Cr₂GaC MAX phase / PBEsol / a: 2.832 angstrom / unit cell dimension c: 12.38 angstrom; vs expt.: a = 2.88, c = 12.61 Å (MAX phase)
ZrS₂I₂ (C2/m, monoclinic), neutral iodine antisite on the sulfur site (I_S) (site 1 of 2), 30-atom simulation cell, with respect to the elemental phases / HSE06+D3(BJ) (remark: doubtful: it includes the strain energy of another functional's geometry) / energy of formation: 0.8 eV
Na4OI2 (I4/mmm), (100) surface, 11.6 Å film / HSE06 / average nearest-neighbour interatomic distance: 2.557 angstrom / film thickness t from the outermost nuclear positions: 9.486 angstrom / smallest interatomic separation: 2.244 angstrom
gamma-LiFeO₂(0 0 1) slab, 8.1 Å thick film / rigid-ion Morse (force field) / surface formation energy: 2.2 J/m^2
SrGe₂As₂, 2D sheet / PBEsol / electron affinity χ: 3.7 eV
Na₃TeF (Pm-3m, cubic), sulfur replacing tellurium (S_Te), site fraction 1/8 / MS-PBEl (remark: doubtful) / n(193 nm): 1.854 / extinction coefficient at 193 nm: 1.655
PtF₃ (P321, trigonal) / optB86b-vdW / mean density of states in a window of roughly ±0.4 eV centred on E_F: 0.418 states/eV per atom
Rb3Bi, (110) film, about 10 Å thick, with Na for the outermost Rb / HSE06 / mean density of states in a window of roughly ±0.2 eV centred on E_F: 0.507 states/eV per atom
Co₂NiAl₃(1 1 0) slab (P4/mmm, tetragonal), 8.0 Å thick film / LDA (remark: doubtful: it includes the strain energy of another functional's geometry) / surface formation energy: 2.3 J/m^2
ScGe (P21/m) / WC / mean density of states in a window of roughly ±0.4 eV centred on E_F: 0.526 states/eV per atom
In₅Ga₂Sn₄ (C2/m, monoclinic), neutral tin vacancy (V_Sn) (8-fold site), 33 atoms per supercell / r2SCAN / mean density of states in a window of roughly ±0.4 eV centred on E_F: 0.448 states/eV per atom
Mg2CdTe3 (Cc), P substituting for Te (site 1 of 3), 1 in 18 / PBEsol / ΔE_sub: 1.8 eV